First-principles data

DFT (r2SCAN) gives Cr3RhAs4 (space group P2/m) a formation energy of -0.40 eV/atom.
DFT (r2SCAN) predicts that V9W4 (space group R-3m) has a formation energy of -0.02 eV/atom.
DFT (r2SCAN) predicts that Sr3Au2Sn4 (space group C2/m) has a formation energy of -0.70 eV/atom.
DFT (r2SCAN) predicts that hR6-calcium disilicide has a formation energy of -0.43 eV/atom. When it is measured, the formation enthalpy is -151 kJ/mol (C12, 298 K).
DFT (r2SCAN) gives Sc3VFe8 (space group R3m) a formation energy of -0.15 eV/atom.
DFT (r2SCAN) gives TaNiIrAl (space group I-4m2) a formation energy of -0.65 eV/atom.
DFT (r2SCAN) gives ZrTiN2 (space group P4/mmm) a formation energy of -1.86 eV/atom.
r2SCAN+U+rVV10 gives TlCdFe2Cl8 (space group P1) a formation energy of -1.13 eV/atom.
DFT (r2SCAN) gives HfTi4In3 (space group P4/mmm) a formation energy of -0.21 eV/atom.
r2SCAN+rVV10 gives Cs2Pa2NpSe6 (space group C2/m) a formation energy of -1.66 eV/atom.
DFT (r2SCAN) gives Pd12Cu3In (space group P4/mmm) a formation energy of -0.16 eV/atom.
DFT (r2SCAN) gives Au3Bi (space group P63/mmc) a formation energy of 0.07 eV/atom.
DFT (r2SCAN) predicts that CaMnN3 (space group Cmcm) has a formation energy of -0.55 eV/atom.
DFT (r2SCAN) gives SmPd2Ge2 (space group I4/mmm) a formation energy of -0.87 eV/atom.
r2SCAN+rVV10 predicts that LiIBr5 (space group P-1) has a formation energy of -0.46 eV/atom.
r2SCAN+rVV10 gives C8H8Ag2N4O5S (space group P-1) a formation energy of -0.28 eV/atom.
r2SCAN+rVV10 gives UOBr4 (space group I4/m) a formation energy of -1.69 eV/atom.
DFT (r2SCAN) predicts that AlNb3(PO4)6 (space group R3) has a formation energy of -2.66 eV/atom.
DFT (r2SCAN) predicts that HgIr(PO4)2 (space group C2/m) has a formation energy of -1.63 eV/atom.
r2SCAN+rVV10 predicts that Cs2GeI2Cl4 (space group I4/mmm) has a formation energy of -1.46 eV/atom.
DFT (r2SCAN) gives WMo3Cr4 (space group Pmmm) a formation energy of 0.17 eV/atom.
r2SCAN+rVV10 gives SiC3H9Cl (space group P21/m) a formation energy of -0.37 eV/atom.
DFT (r2SCAN) predicts that Be2Am2SiO7 (space group P-421m) has a formation energy of -3.14 eV/atom.
DFT (r2SCAN) predicts that Ca7TaSi2N9 (space group P21/m) has a formation energy of -1.42 eV/atom.